PBE+D3(BJ) run on In4P3N in P-43m (remark: doubtful: it includes the strain energy of another functional's geometry) finished: alloy formation enthalpy from the F-43m parent compounds InP and InN = 92.56 meV atom⁻¹